Computed values

When Bi2 Br1 I1 Se2 [Pm, no. 6] is calculated with r2SCAN+D3(BJ), the lattice constant a is 6.577 Å, the lattice constant b is 4.185 Å, the lattice constant c is 7.419 Å, the density is 6.366 g/cm³, the mean distance to the nearest neighbour is 2.922 Å and the mean distance from I to its 3 nearest neighbours is 3.255 Å.